First-principles data

α-AlF3(01-12) at its fivefold site, top Al atom (originally bonded to 5 F) carrying 3 NH2 (the surface has 3 F fewer), 1.92 nm² cell; r²SCAN+rVV10 (remark: a state may be metastable); Bader partial charge on the aluminum atom 2.57 e; total Bader charge of the ligands -2.38 e; displacement of the Al atom toward the vacuum 0.10 angstrom; shortest surface bond of the Al atom 1.77 angstrom; residual coordination number of the Al atom to the surface 2
bare a-Al$_{2}$O$_{3}$ slab, top Al atom (originally bonded to 3 O) carrying 3 Cl and 2 py (the surface has 3 H on its O atoms; py = pyridine), 1.11 nm² cell; r²SCAN+rVV10 (remark: a state may be metastable; crowded by its periodic images; one patch of a glass that a learned potential made); Bader partial charge on the aluminum atom 2.53 e; total Bader charge of the ligands -2.50 e; displacement of the Al atom toward the vacuum 2.21 angstrom; shortest surface bond of the Al atom 1.89 angstrom; residual coordination number of the Al atom to the surface 1